DFT results

diffusion of the Si vacancy along the coincidence interface of B20 CoSi(001) with Ti-terminated TiN(111), surface cell ratio 6:15, misorientation 0°, ε1 = 1.5% and ε2 = -2.4% in TiN / PBEsol (remark: the same calculation in r2SCAN missed its lab check; an idealized interface; not relaxed in its magnetic state; the interface was relaxed in a higher electronic state) / segregation energy relative to the same defect in bulk CoSi (negative = favourable): -1.05 eV
diffusion of the Si vacancy along the coincidence interface of B20 CoSi(001) with Ru(0001), 5:15 surface unit cells, twist angle 11.6°, in-plane strain in Ru of 2.5% and -1.4% / PBEsol (remark: the same calculation in r2SCAN missed its lab check; an idealized interface; not relaxed in its magnetic state; the interface was relaxed in a higher electronic state) / segregation energy relative to the same defect in bulk CoSi (negative = favourable): -0.86 eV